1. Co₄NiPtGa₆ [I4/mmm, no. 139]: WC (remark: doubtful: it includes the strain energy of another functional's geometry) energy relative to the composition-weighted average of Co₂NiGa₃ and Co₂PtGa₃ in their P4/mmm forms -0.887 meV per atom